r2SCAN+U run on manganese chromium oxide MnCrO4 [Cmcm, No. 63], T/K = 600 finished: phonon frequency below which 50% of the heat is carried = 76 cm⁻¹, phonon frequency below which 90% of the heat is carried = 183 cm⁻¹
r2SCAN run on SrScAsH2 [Cmcm, No. 63], T/K = 600 finished: phonon frequency below which 50% of the heat is carried = 82 cm⁻¹, phonon frequency below which 90% of the heat is carried = 184 cm⁻¹
r2SCAN run on X2-Y2SiO5 [C2/c, No. 15], T/K = 300 finished: phonon frequency below which 50% of the heat is carried = 58 cm⁻¹, phonon frequency below which 90% of the heat is carried = 172 cm⁻¹
r2SCAN run on palladium platinum sulfide PdPtS2 [Pmna, No. 53], T/K = 600 finished: phonon frequency below which 50% of the heat is carried = 58 cm⁻¹, phonon frequency below which 90% of the heat is carried = 118 cm⁻¹
r2SCAN run on Mg2ZrO4 [C2/m], at 600 K finished: phonon frequency below which 50% of the heat is carried = 74 cm⁻¹, phonon frequency below which 90% of the heat is carried = 323 cm⁻¹
r2SCAN+rVV10 run on scandium indium sulfide ScInS3 [Cmc2_1, No. 36], T/K = 600 finished: phonon frequency below which 50% of the heat is carried = 42 cm⁻¹, phonon frequency below which 90% of the heat is carried = 107 cm⁻¹
r2SCAN run on NdAlO3 [R-3c], at 600 K finished: phonon frequency below which 50% of the heat is carried = 209 cm⁻¹, phonon frequency below which 90% of the heat is carried = 546 cm⁻¹
r2SCAN run on strontium rhodium niobium oxide Sr4RhNbO8 [Cmmm, No. 65], T/K = 300 finished: phonon frequency below which 50% of the heat is carried = 69 cm⁻¹, phonon frequency below which 90% of the heat is carried = 408 cm⁻¹
r2SCAN run on holmium tungsten boride HoWB4 [Pbam, No. 55], T/K = 300 finished: phonon frequency below which 50% of the heat is carried = 86 cm⁻¹, phonon frequency below which 90% of the heat is carried = 141 cm⁻¹
r2SCAN run on YPO4 [P21/c], at 600 K finished: phonon frequency below which 50% of the heat is carried = 80 cm⁻¹, phonon frequency below which 90% of the heat is carried = 495 cm⁻¹
r2SCAN run on La3SiN4F [Pnma, No. 62], T/K = 600 finished: phonon frequency below which 50% of the heat is carried = 54 cm⁻¹, phonon frequency below which 90% of the heat is carried = 389 cm⁻¹
r2SCAN run on La4CuO7 [C2/m], at 300 K finished: phonon frequency below which 50% of the heat is carried = 56 cm⁻¹, phonon frequency below which 90% of the heat is carried = 195 cm⁻¹
r2SCAN+rVV10 run on PtGeO4 [C2/m], at 600 K finished: phonon frequency below which 50% of the heat is carried = 85 cm⁻¹, phonon frequency below which 90% of the heat is carried = 213 cm⁻¹
r2SCAN run on bismuth gallium chromium sulfide BiGaCr2S6 [P2_1/m, No. 11], T/K = 600 finished: phonon frequency below which 50% of the heat is carried = 77 cm⁻¹, phonon frequency below which 90% of the heat is carried = 162 cm⁻¹
r2SCAN run on CrVO4-type InPO4 [Cmcm], at 300 K finished: phonon frequency below which 50% of the heat is carried = 64 cm⁻¹, phonon frequency below which 90% of the heat is carried = 165 cm⁻¹
r2SCAN run on potassium sodium gold oxide KNa2AuO2 [Pnnm, No. 58], T/K = 300 finished: phonon frequency below which 50% of the heat is carried = 45 cm⁻¹, phonon frequency below which 90% of the heat is carried = 181 cm⁻¹